DFT results

1. monoclinic Fe$_2$O$_5$As in C2/c: PBE0 net spin moment 0.00 μ_B/atom
2. cubic lutetium indium boride (Lu$_3$InB) in Pm-3m: r²SCAN net spin moment 0.00 μ_B/atom
3. tetragonal intermetallic Y$_2$Zn$_2$In in P4/mbm: r²SCAN net spin moment 0.00 μ_B/atom
4. CsCuNiF6 in Imma: r²SCAN net spin moment 0.00 μ_B/atom
5. rhombohedral rubidium platinum telluride (RbPt$_2$Te$_3$) in R-3m: GGA-PBE net spin moment 0.00 μ_B/atom
6. cubic AsH$_3$ (arsane) in P2$_1$3: r2SCAN+D4 net spin moment 0.00 μ_B/atom
7. cubic intermetallic Ti$_2$WNi in Fm-3m: r²SCAN net spin moment 0.00 μ_B/atom
8. KCuAu2S2 in C2/m: r²SCAN net spin moment 0.00 μ_B/atom